Simulation summary

r2SCAN+D3(BJ) predicts that YCl (space group P63mc) has a ΔE (vs. R-3m phase) of 165.1 meV/atom.
WC gives FeNi (space group Pm-3m) (remark: doubtful: it includes the strain energy of another functional's geometry) a ΔE (vs. R-3m phase) of 63.41 meV/atom.
TPSS predicts that CdCl2 (space group P-4m2) (remark: doubtful: it includes the strain energy of another functional's geometry) has a ΔE (vs. R-3m phase) of 74.12 meV/atom.
revTPSS predicts that 4H-Ag (space group P63/mmc) (started as P63/mmc) (remark: doubtful: it includes the strain energy of another functional's geometry) has a ΔE (vs. R-3m phase) of -1.46 meV/atom.
PW91 predicts that 2H-GeSi (remark: doubtful: it includes the strain energy of another functional's geometry) has a ΔE (vs. R-3m phase) of 20.62 meV/atom.
PET-MAD-S 1.6 (machine-learned potential) gives GaS (space group Fm-3m) (remark: doubtful: it includes the strain energy of another functional's geometry) a ΔE (vs. R-3m phase) of 330.2 meV/atom.
PET-MAD-S 1.6+D3(BJ) (machine-learned potential) predicts that Mg3O4Zn (space group P4/mmm) has a ΔE (vs. R-3m phase) of -2.62 meV/atom.
DFT-PBE gives HfO4Zr (space group P21/c) (remark: doubtful: it includes the strain energy of another functional's geometry) a ΔE (vs. R-3m phase) of -53.74 meV/atom.
PET-OMat-S (machine-learned potential) predicts that In2Te3 (space group C2/m) (remark: doubtful: it includes the strain energy of another functional's geometry) has a ΔE (vs. R-3m phase) of 22.71 meV/atom.
MACE-MPA-0 (machine-learned potential) gives CrS2 (space group P-3m1) (remark: doubtful: it includes the strain energy of another functional's geometry) a ΔE (vs. R-3m phase) of -19.42 meV/atom.
rigid-ion Morse (force field) predicts that O4TiZr (space group I41/a) has a ΔE (vs. R-3m phase) of -278.8 meV/atom.
WC predicts that InP (space group P-6m2) (remark: doubtful: it includes the strain energy of another functional's geometry) has a ΔE (vs. R-3m phase) of 245.2 meV/atom.
DFT-r2SCAN predicts that NiCl2 (space group P-3m1) (remark: doubtful: it includes the strain energy of another functional's geometry) has a ΔE (vs. R-3m phase) of 0.65 meV/atom.
LCBOP (force field) gives lonsdaleite (C) (remark: doubtful: it includes the strain energy of another functional's geometry) a ΔE (vs. R-3m phase) of 38.86 meV/atom.
DFT-PBE gives awaruite (FeNi3) (remark: doubtful: it includes the strain energy of another functional's geometry) a ΔE (vs. R-3m phase) of -78.83 meV/atom.
revPBE predicts that HfO4Ta (space group Cmmm) (remark: doubtful: it includes the strain energy of another functional's geometry) has a ΔE (vs. R-3m phase) of -151.0 meV/atom.
PET-OMAD-S (machine-learned potential) predicts that AgAu (space group Pm-3m) has a ΔE (vs. R-3m phase) of 25.04 meV/atom.
PW91 gives AsIn2P (space group P-4m2) a ΔE (vs. R-3m phase) of -216.4 meV/atom.
PW91 gives CuFeSe2 (space group P-42m) (remark: not the ground state; doubtful: it includes the strain energy of another functional's geometry) a ΔE (vs. R-3m phase) of -77.89 meV/atom.
DFT (LDA) gives HfSe4Zr (space group P21/c) (remark: doubtful: it includes the strain energy of another functional's geometry) a ΔE (vs. R-3m phase) of -131.2 meV/atom.
GFN1-xTB (tight binding) predicts that SiSn (space group P63mc) has a ΔE (vs. R-3m phase) of 150.1 meV/atom.
rigid-ion Morse (force field) gives wurtzite MgO (space group P63mc) a ΔE (vs. R-3m phase) of 81.22 meV/atom.
GFN1-xTB (tight binding) gives GeSn (space group F-43m) a ΔE (vs. R-3m phase) of -67.95 meV/atom.